Computed values

When tetragonal TiRu2Al (P4/mmm, #123) is calculated with PBEsol, the volume is 13.7 Å³ per atom.